At the SCAN+rVV10 level, CdZnLi<sub>2</sub>Rb<sub>2</sub>Se<sub>4</sub> (space group C222, #21) shows a computed band-gap energy of 2.20 eV.